Calculated properties

tetragonal Ta<sub>2</sub>CrRu [P4/mmm] | r2SCAN | E<sub>form</sub>: -0.29 eV/atom
cubic Ba<sub>2</sub>PbUO<sub>6</sub> [Fm-3m] | HSE06 | computed electronic band gap: 2.53 eV